DFT results

Crystal, System, Theory, Remark, Ground-state Bader charge of C [e], "Bader charge on core-ionised C, counting the hole's positive charge [e]", "Number of electrons gained by the adsorbate on core-hole formation from Bader analysis, which overestimates the charge transfer"
pristine (10-10)-oriented slab of wurtzite-phase ZnO, "C atom (in CH3; bonded to 3 H, and to Zn of the surface) of the adsorbed product of the step AlMe2(OiPr) → AlMe(OiPr)* + Me*, areal coverage of 0.75 per square nanometer", r2SCAN on r2SCAN+rVV10 geometries, the product may have lower forms, -0.26, -1.19, 0.40
pristine (10-10) facet of β-phase Si3N4, "C atom (in C2H5; bonded to 3 H and C) of reacted ZnEt2 (split into C2H5Zn (on N) and C2H5 (on Si)), areal coverage of 0.76 per square nanometer", r2SCAN on r2SCAN+rVV10 geometries, other products may be lower, -0.01, -1.12, 0.15
"α-Al2O3 (0001) (hydroxylated, bridging OH: 15.3 nm⁻²)", "C atom (in C8H17Cu2N2; bonded to 3 H and C; C-C 1.51 Å) of the adsorbed product of the step O-H* + [Cu(iPr-amd)]2 → O-Cu2(iPr-amd)* + HiPr-amd (iPr-amd = N,N'-diisopropylacetamidinato), areal coverage of 0.73 per square nanometer", r2SCAN on r2SCAN+rVV10 geometries, the product may have lower forms, -0.01, -1.11, 0.13
"bare Ge(100), with buckled dimers (p(2×2))", "C atom (bonded to 2 H, C and Ga; C-C 1.52 Å, C-Ga 2.07 Å) of intact adsorbed GaEt3, coverage 0.78 per nm²", r2SCAN on r2SCAN+rVV10 geometries, "at best metastable, as a reacted form is lower", -0.33, -1.18, 0.32